Calculated properties

Formula & System & Method & Remark & Bader atomic charge q(O) in the electronic ground state [e] & Bader charge of O with the core hole (hole charge included) [e] & Increase in the adsorbate's Bader electron population with the core hole (an overestimate of the charge transfer) \\
\hline
dried a-SiO$_2$ slab with a free OH coverage of 1.4 nm⁻² and strained Si exposed at the surface & O atom (in CO2; bonded to C, and to Si of the surface) of reacted CO2 (inserted into a surface Si-O bond), coverage 0.69 per nm² & r2SCAN on r2SCAN+rVV10 geometries & one small patch, and a learned potential made the glass; the surface is metastable, as it has a lower form; other products may be lower & -1.38 & -0.77 & 0.29 \\